Calculated properties

RbGe (rubidium germanide) (space group P-43n), (210) face by r2SCAN+rVV10 -> γ_surf 0.3 J m⁻²